When the reaction APTES → C9H22NO3Si* + H* (by N-H scission, opening one of the surface's Si-N bonds; APTES = (3-aminopropyl)triethoxysilane) on NH2/NH-terminated amorphous Si3N4 (4.3 NH2/nm², 4.3 NH/nm²) (10 Pa gas pressure, 1.16 nm² cell) is calculated with transition-state theory on rev-vdW-DF2//r2SCAN+rVV10 (remark: this method missed its lab check on sticking probabilities; crowded by its periodic images; its edge-sharing tetrahedra may be unusually reactive; one patch of a glass that a learned potential made; the slab has a lower form), the Arrhenius parameter Ea for the rate constant from the adsorbed state at 250 °C is 1.18 eV, the log10 of the first-order rate constant for reaction of the adsorbed species, in s⁻¹, at 250 °C is 2.5, the decadic logarithm of the reverse reaction rate constant, k in s⁻¹, at 250 °C is 3.2 and the log10 of the site-normalised forward rate (s⁻¹) at 250 °C, reverse step neglected is -3.1.
We ran transition-state theory on r2SCAN+rVV10 on the reaction HfCp2Cl2 → C10H9Cl2Hf* + H* (by C-H scission; HfCp2Cl2 = dichlorobis(cyclopentadienyl)hafnium) at a full inhibitor layer of acetylacetone (enol) (bound by Hacac → C5H7O2* + ½ H2; 2.5 per nm²), less one molecule per cell, on bare Ru(0001) (1.57 nm² cell, gas at 10 Pa) (remark: not checked against measurements; with estimated vibrations) and found that its Arrhenius parameter Ea for the rate constant from the adsorbed state at 250 °C is 0.85 eV, its log10 A (s⁻¹), reaction from the adsorbed state, 250 °C is 13.1, its log10 of the first-order rate constant for reaction of the adsorbed species, in s⁻¹, at 250 °C is 4.9, its decadic logarithm of the reverse reaction rate constant, k in s⁻¹, at 250 °C is 9.3 and its lg of the reactive collision probability at the surface at 250 °C is -1.6.
When the reaction F* + aniline → NHPh* + HF on amorphous SiO2 with 4.1 F per nm² (1.45 nm² cell, gas at 10 Pa) is calculated with transition-state theory on optB88-vdW//r2SCAN+rVV10 (remark: r2SCAN+rVV10 missed its lab check on sticking probabilities; one patch of a glass that a learned potential made; the slab has a lower form), the Arrhenius parameter Ea for the rate constant from the adsorbed state at 250 °C is 1.43 eV, the log10 of the first-order rate constant for reaction of the adsorbed species, in s⁻¹, at 250 °C is -2.1, the decadic logarithm of the reverse reaction rate constant, k in s⁻¹, at 250 °C is 8.5 and the lg of the reactive collision probability at the surface at 250 °C is -11.7.
When the reaction HfCl4 → HfCl3* + Cl* at a full inhibitor layer of C6H6 (bound by C6H6 → C6H5* + ½ H2; 2.7 per nm²), less one molecule per cell, on clean tungsten (110) surface (10 Pa gas pressure, 1.48 nm² cell) is calculated with transition-state theory on rev-vdW-DF2//r2SCAN+rVV10 (remark: not checked against measurements; from a constrained structure, not a true saddle; with estimated vibrations), the Arrhenius parameter Ea for the rate constant from the adsorbed state at 250 °C is 0.04 eV, the log10 of the first-order rate constant for reaction of the adsorbed species, in s⁻¹, at 250 °C is 12.8 and the log10 of the site-normalised forward rate (s⁻¹) at 250 °C, reverse step neglected is 4.1.
When the reaction [C2H3O2]* + Mo(cht)(CO)3 → [C2H3O2]Mo(cht)(CO)2* + CO (Mo(cht)(CO)3 = tricarbonyl(cycloheptatriene)molybdenum) at a full inhibitor layer of acetic acid (bound by AcOH + OH* → C2H3O2* + H2O; 5.4 per nm²) on OH-terminated amorphous Al2O3 (7.2 OH nm⁻²) (10 Pa gas pressure, 1.11 nm² cell) is calculated with transition-state theory on rev-vdW-DF2//r2SCAN+rVV10 (remark: not checked against measurements; an unconfirmed saddle; one patch of a glass that a learned potential made; the reference layer relaxed to a lower form; the slab has a lower form; with estimated vibrations), the Arrhenius parameter Ea for the rate constant from the adsorbed state at 250 °C is 1.63 eV, the log10 of the first-order rate constant for reaction of the adsorbed species, in s⁻¹, at 250 °C is -2.4, the decadic logarithm of the reverse reaction rate constant, k in s⁻¹, at 250 °C is 8.5 and the lg of the reactive collision probability at the surface at 250 °C is -15.7.
When the reaction O-H* + Hf(NMe2)4 → O-Hf(NMe2)3* + HNMe2 (Hf(NMe2)4 = tetrakis(dimethylamido)hafnium) at a full inhibitor layer of methanesulfonic acid (bound by MeSO3H + OH* → CH3SO3* + H2O; 4.2 per nm²), less one molecule per cell, on OH-terminated amorphous HfO2 (6.7 OH nm⁻²) (10 Pa gas pressure, 1.19 nm² cell) is calculated with transition-state theory on optB88-vdW//r2SCAN+rVV10 (remark: not checked against measurements; an unconfirmed saddle; one patch of a glass that a learned potential made; the reference layer relaxed to a lower form; with estimated vibrations), the Arrhenius parameter Ea for the rate constant from the adsorbed state at 250 °C is 0.42 eV, the log10 of the first-order rate constant for reaction of the adsorbed species, in s⁻¹, at 250 °C is 3.9 and the lg of the reactive collision probability at the surface at 250 °C is -5.7.